First-principles data

| crystal | system | theory | remark | log10 of the uptake rate ratio of W(110) to SiO2 at 150 °C | log10 of the uptake rate ratio of W(110) to SiO2 at 250 °C |
|---|---|---|---|---|---|
| W(110) (clean) vs. a-SiO2 (4.1 OH nm⁻²) | initial uptake of (cyclopentadienyl)tris(dimethylamido)hafnium after the inhibitor HCOOH (100 Pa; a layer with a one-molecule gap in each cell wherever it stays), precursor pressure of 10 Pa | transition-state theory on r²SCAN+rVV10 (no better than guessing on published processes) | this method missed its lab check on sticking probabilities; first steps on ideal surfaces, not a film's selectivity; one patch of a glass that a learned potential made; the slab has a lower form; this approach missed its lab check on selectivity; uptake on SiO2 is rough; uptake on W(110) is rough | -9.8 | -10.0 |